DFT results

## amorphous 3:1:1 indium-gallium-zinc oxide, In atom (neighbours O at 2.10, 2.12, 2.16, 2.16, 2.18 and 2.59 Å; nearest metal Zn at 2.90 Å; 2.96 Å from the defect) at interstitial H (charge +1; as a hydroxyl; nearest metals Ga at 2.4 Å, Zn at 2.4 Å, Zn at 2.7 Å, In at 3.0 Å and In at 3.2 Å)
DFT (r2SCAN) results
remark: such values missed their lab check, which had only other elements; a learned potential made the glass
¹¹⁵In quadrupolar coupling constant C_Q: 147 MHz
asymmetry η_Q of the quadrupole coupling tensor: 0.43

## amorphous 4:1:1 indium-gallium-zinc oxide, In atom (with a share of the trapped electrons; neighbours O at 2.09, 2.18, 2.19 and 2.43 Å; nearest metal Zn at 2.64 Å; 1.78 Å from the defect) at an O vacancy with one H 3.6 Å away (charge -1; as H on metal; the missing O was bonded to 2 In, 1 Ga and 1 Zn; the metals nearest to the vacant site are Zn at 1.8 Å, In at 1.8 Å, Zn at 2.5 Å, In at 2.7 Å and In at 3.5 Å)
LAK on r²SCAN geometries results
remark: such values missed their lab check, which had only other elements; a learned potential made the glass; it may ionize in a larger cell; metals trap two of the electrons, and in HSE06 such forms are almost never as stable as charge +1
¹¹⁵In quadrupolar coupling constant C_Q: -268 MHz
asymmetry η_Q of the quadrupole coupling tensor: 0.69

## amorphous In-Zn oxide (In:Zn = 2:1), In atom (bonded to 5 O; 2.66 Å from the defect) at interstitial H (charge +1; as a hydroxyl; nearest metals In at 2.6 Å, Zn at 2.6 Å, In at 2.7 Å, In at 2.7 Å and In at 3.0 Å)
HSE06 on r²SCAN geometries results
remark: such values missed their lab check, which had only other elements; a learned potential made the glass; includes a lasting rearrangement of the glass
¹¹⁵In quadrupolar coupling constant C_Q: 326 MHz

## amorphous In2O3, In atom (neighbours O at 2.10, 2.10, 2.31, 2.32 and 2.48 Å; H at 1.85 Å; nearest metal In at 3.25 Å; 1.85 Å from the defect) at an O vacancy holding one H (charge +1; as H on metal; the missing O was bonded to 4 In; nearest metals In at 2.3 Å, In at 2.4 Å, In at 2.5 Å, In at 2.5 Å and In at 3.0 Å)
LAK on r²SCAN geometries results
remark: such values missed their lab check, which had only other elements; a learned potential made the glass; the sign means little, as η is near 1
¹¹⁵In quadrupolar coupling constant C_Q: 262 MHz
asymmetry η_Q of the quadrupole coupling tensor: 0.87

## amorphous oxide of In and Zn in the atomic ratio 1:2, In atom (bonded to 5 O and 1 H; to 6 O without the defect; 2.13 Å from the defect) at an O vacancy holding one H (charge -1; as H on metal; the missing O was bonded to 3 In and 2 Zn; nearest metals In at 1.8 Å, Zn at 2.1 Å, In at 2.3 Å, In at 2.8 Å and Zn at 2.9 Å)
LAK on r²SCAN geometries results
remark: such values missed their lab check, which had only other elements; a learned potential made the glass; it may ionize in a larger cell; metals trap two of the electrons, and in HSE06 such forms are almost never as stable as charge +1
¹¹⁵In quadrupolar coupling constant C_Q: 183 MHz

## amorphous oxide of In and Ga in the atomic ratio 2:1, In atom (bonded to 5 O and 1 H; to 6 O without the defect; 2.00 Å from the defect) at interstitial H (charge -1; as H on metal; nearest metals In at 2.0 Å, In at 2.0 Å, Ga at 3.0 Å, Ga at 3.2 Å and In at 3.5 Å)
DFT (r2SCAN) results
remark: such values missed their lab check, which had only other elements; a learned potential made the glass; usually not the lowest form at this charge; includes a lasting rearrangement of the glass
¹¹⁵In quadrupolar coupling constant C_Q: 204 MHz
asymmetry η_Q of the quadrupole coupling tensor: 0.74

## amorphous oxide of In and Ga in the atomic ratio 1:1, In atom (bonded to 5 O; 2.87 Å from the defect) at an O vacancy (charge 0; the missing O was bonded to 2 In and 2 Ga; nearest metals In at 2.0 Å, Ga at 2.0 Å, Ga at 2.4 Å, In at 2.9 Å and In at 3.4 Å)
LAK on r²SCAN geometries results
remark: such values missed their lab check, which had only other elements; a learned potential made the glass; the sign means little, as η is near 1
¹¹⁵In quadrupolar coupling constant C_Q: 220 MHz

## amorphous In-Ga-Zn oxide (In:Ga:Zn = 2:1:2), In atom (bonded to 4 O; to 5 O without the defect; 2.61 Å from the defect) at an O vacancy (charge +2; the missing O was bonded to 1 In, 1 Ga and 1 Zn; nearest metals Ga at 1.9 Å, Zn at 2.0 Å, In at 2.6 Å, Ga at 3.3 Å and Ga at 3.3 Å)
DFT (r2SCAN) results
remark: such values missed their lab check, which had only other elements; a learned potential made the glass; includes a lasting rearrangement of the glass
¹¹⁵In quadrupolar coupling constant C_Q: 270 MHz
asymmetry η_Q of the quadrupole coupling tensor: 0.17

## amorphous oxide of In and Zn in the atomic ratio 5:1, In atom (bonded to 6 O; 3.26 Å from the defect) at interstitial H (charge -1; as a hydroxyl; nearest metals Zn at 2.5 Å, In at 2.6 Å, In at 2.9 Å, In at 2.9 Å and In at 3.0 Å)
LAK on r²SCAN geometries results
remark: such values missed their lab check, which had only other elements; a learned potential made the glass; it may ionize in a larger cell; metals trap two of the electrons, and in HSE06 such forms are almost never as stable as charge +1
¹¹⁵In quadrupolar coupling constant C_Q: -291 MHz

## amorphous In-Ga-Zn oxide (In:Ga:Zn = 5:1:6), In atom (bonded to 5 O; 2.95 Å from the defect) at interstitial H (charge +1; as a hydroxyl; nearest metals Zn at 2.4 Å, Ga at 2.5 Å, In at 2.7 Å, In at 2.7 Å and In at 3.0 Å)
HSE06 on r²SCAN geometries results
remark: such values missed their lab check, which had only other elements; a learned potential made the glass; includes a lasting rearrangement of the glass
¹¹⁵In quadrupolar coupling constant C_Q: 279 MHz

## amorphous 3:2:1 indium-gallium-zinc oxide, In atom (bonded to 6 O at 2.02 to 2.50 Å), defect-free, quenched sample 5
HSE06 on r²SCAN geometries results
remark: such values missed their lab check, which had only other elements; a learned potential made the glass
¹¹⁵In quadrupolar coupling constant C_Q: -302 MHz

## amorphous 10:1:1 indium-gallium-zinc oxide, In atom (bonded to 5 O; to 4 O without the defect; 2.48 Å from the defect) at interstitial H (charge -1; as a hydroxyl; nearest metals In at 2.4 Å, In at 2.5 Å, In at 2.7 Å, In at 2.9 Å and Ga at 3.2 Å)
LAK on r²SCAN geometries results
remark: such values missed their lab check, which had only other elements; a learned potential made the glass; it may ionize in a larger cell; metals trap two of the electrons, and in HSE06 such forms are almost never as stable as charge +1; includes a lasting rearrangement of the glass
¹¹⁵In quadrupolar coupling constant C_Q: -122 MHz